DFT results

## C10H7O5W in P-1
r2SCAN+rVV10 results
dNN(H–C): 1.08 Å
dNN(C–O): 1.15 Å
C–C nearest-neighbor distance: 1.42 Å
dNN(W–C): 1.95 Å

## Ta5NiRu6 in Immm
DFT (r2SCAN) results
dNN(Ta–Ru): 2.59 Å
dNN(Ni–Ru): 2.76 Å

## Y4ScIn3 in R-3m
DFT (r2SCAN) results
dNN(Y–In): 3.14 Å
dNN(Y–Sc): 3.33 Å

## TiTa5 in Cmmm
DFT (r2SCAN) results
Ta–Ta nearest-neighbor distance: 2.84 Å
dNN(Ti–Ta): 2.85 Å

## ZrTi4N6 in Cmcm
DFT (r2SCAN) results
dNN(Ti–N): 1.96 Å
dNN(Zr–N): 2.18 Å

## dravite tourmaline NaMg3Al6Si6O18(BO3)3(OH)4
DFT (r2SCAN) results
dNN(H–O): 0.95 Å
dNN(B–O): 1.35 Å
dNN(Si–O): 1.60 Å
dNN(Al–O): 1.85 Å
dNN(Mg–O): 2.03 Å
dNN(Na–O): 2.33 Å

## Hg2In2ZrCl6 in C2/m
r2SCAN+rVV10 results
dNN(Zr–Cl): 2.46 Å
dNN(In–Cl): 2.94 Å
dNN(Hg–In): 3.37 Å

## C18H30F2O2P2 in P-1
r2SCAN+rVV10 results
dNN(H–O): 0.98 Å
dNN(C–H): 1.09 Å
dNN(C–F): 1.35 Å
dNN(C–O): 1.35 Å
C–C nearest-neighbor distance: 1.39 Å
dNN(C–P): 1.83 Å

## Cr5Te2Se6 in C2/m
DFT (r2SCAN) results
dNN(Cr–Se): 2.46 Å
dNN(Cr–Te): 2.75 Å

## Ra2HIO6 in Cm
DFT (r2SCAN) results
dNN(H–O): 0.97 Å
dNN(I–O): 1.83 Å
dNN(Ra–O): 2.84 Å

## Sc2PdGa8 in P4/mmm
DFT (r2SCAN) results
dNN(Pd–Ga): 2.53 Å
Ga–Ga nearest-neighbor distance: 2.81 Å
dNN(Sc–Ga): 2.87 Å

## CaLa5Y6 in C2/m
DFT (r2SCAN) results
La–La nearest-neighbor distance: 3.59 Å
dNN(La–Y): 3.65 Å
Y–Y nearest-neighbor distance: 3.67 Å
dNN(Ca–La): 3.71 Å

## Y6SbAs2P3 in C2/m
DFT (r2SCAN) results
dNN(Y–P): 2.81 Å
dNN(Y–As): 2.91 Å
dNN(Y–Sb): 3.01 Å

## Sc3CoAl3Ge2 in P-62m
DFT (r2SCAN) results
dNN(Co–Al): 2.51 Å
dNN(Al–Ge): 2.61 Å
dNN(Sc–Co): 2.66 Å

## BaSn2Te3 in C2/c
r2SCAN+rVV10 results
dNN(Sn–Te): 3.02 Å
dNN(Ba–Te): 3.35 Å

## BaCa3Ir in Pm-3m
DFT (r2SCAN) results
dNN(Ca–Ir): 2.84 Å
dNN(Ba–Ca): 4.02 Å